ordered SrTe₀.₇₅S₀.₂₅ [Pm3̄m]
functional: optB88-vdW
formation energy: -1.95 eV per atom